Computed values

MACE-MPA-0 (machine-learned potential) gives a Bi substitutional on Pb (Bi_Pb) in lead fluoride (space group Immm, no. 71) (under +1.6% of biaxial strain in the (110) plane, 1 in 8) (remark: doubtful) a substitution energy of 1.17 eV.
PBEsol gives a B substitutional on Si (B_Si) in ordered Ge0.875Si0.125 (space group R3, no. 146) (1 in 4) a substitution energy of 0.62 eV.
PET-MAD-S 1.6 (machine-learned potential) predicts that a Se substitutional on P (Se_P) (site 4 of 4) in Al3P2As (space group P3m1, no. 156) (1 in 16) has a substitution energy of -0.24 eV.
PBE predicts that an Ag substitutional on Tl (Ag_Tl) in TlBi2 (space group P6/mmm, no. 191) (1 in 12) has a substitution energy of 0.54 eV.
PBE+D3 predicts that a Pb substitutional on In (Pb_In) in CuPt-ordered In0.5Al0.5P (space group R3m, no. 160) (1 in 7) (remark: doubtful: it includes the strain energy of another functional's geometry) has a substitution energy of 1.63 eV.
r2SCAN predicts that a Pt substitutional on Ni (Pt_Ni) in PdNiGeSi (space group Pmc21, no. 26) (1 in 8) (remark: doubtful: it includes the strain energy of another functional's geometry) has a substitution energy of -0.40 eV.
r2SCAN predicts that a Bi substitutional on Cd (Bi_Cd) in Na2CdPb (space group F-43m, no. 216) (1 in 8) has a substitution energy of 0.39 eV.
LDA predicts that an Ag substitutional on Zn (Ag_Zn) (site 2 of 5) in MgZn5O6 (space group P3m1, no. 156) (1 in 15) (remark: doubtful: it includes the strain energy of another functional's geometry) has a substitution energy of 4.11 eV.
PBE predicts that a Cd substitutional on Zn (Cd_Zn) (next to 4 S) in ordered ZnS0.5Se0.5 (space group P-4m2, no. 115) (1 in 16) has a substitution energy of 0.38 eV.
r2SCAN gives a Bi substitutional on Se (Bi_Se) (site 1 of 5) in TeSe5 (space group P1, no. 1) (1 in 25) a substitution energy of 0.16 eV.
WC gives a Te substitutional on As (Te_As) (site 2 of 4) in In5AlP2As4 (space group Pm, no. 6) (1 in 8) (remark: doubtful: it includes the strain energy of another functional's geometry) a substitution energy of 0.53 eV.
PBEsol predicts that Al substituting for Si in FeSi-type RuSi (space group P213) (1 in 16) has a substitution energy of 0.26 eV.
WC gives a Cd substitutional on Ga (Cd_Ga) in Be4ReGa (space group F-43m, no. 216) (1 in 4) (remark: doubtful: it includes the strain energy of another functional's geometry) a substitution energy of 1.22 eV.
rev-vdW-DF2 gives Sb substituting for Te (site 2 of 2) in SnSTe (space group P3m1) (1 in 8) a substitution energy of -0.16 eV.
MACE-MPA-0 (machine-learned potential) gives an Al substitutional on Ni (Al_Ni) in FeNiB2 (space group Amm2, no. 38) (1 in 6) a substitution energy of 0.38 eV.
LDA predicts that a P substitutional on Ge (P_Ge) in ordered Si1.5Ge0.5C (space group P21, no. 4) (1 in 4) (remark: doubtful: it includes the strain energy of another functional's geometry) has a substitution energy of -0.61 eV.
PBEsol predicts that an In substitutional on Ga (In_Ga) in ThGa2 (space group I41/amd, no. 141) (under +1.6% of biaxial strain in the (001) plane, 1 in 20) has a substitution energy of 0.78 eV.
LDA predicts that Si substituting for Ge in Ta6SnGe (space group Pm-3) (1 in 4) (remark: doubtful: it includes the strain energy of another functional's geometry) has a substitution energy of -0.45 eV.
LDA gives a Se substitutional on N (Se_N) (site 2 of 2) in beta-silicon nitride (1 in 16) (remark: doubtful: it includes the strain energy of another functional's geometry) a substitution energy of 6.91 eV.
PBE predicts that a Ge substitutional on Ga (Ge_Ga) (site 1 of 2) in Ga2AlP3 (space group P3m1, no. 156) (1 in 8) (remark: doubtful: it includes the strain energy of another functional's geometry) has a substitution energy of 1.49 eV.
LDA gives a Cl substitutional on S (Cl_S) (next to 3 W) in NbWS4 (space group P-6m2, no. 187) (1 in 16) (remark: doubtful: it includes the strain energy of another functional's geometry) a substitution energy of 0.57 eV.
PBEsol predicts that a N substitutional on O (N_O) (next to 1 Ir and 2 Ti) in TiIrO4 (space group Cmmm, no. 65) (1 in 16) has a substitution energy of 3.36 eV.
PET-OMat-S (machine-learned potential) predicts that a Sb substitutional on Te (Sb_Te) (site 2 of 3) in TiPtSTe3 (space group Pm, no. 6) (1 in 12) (remark: doubtful: it includes the strain energy of another functional's geometry) has a substitution energy of 0.32 eV.
r2SCAN predicts that a Co substitutional on Li (Co_Li) in rocksalt lithium hydride (1 in 27) has a substitution energy of 1.02 eV.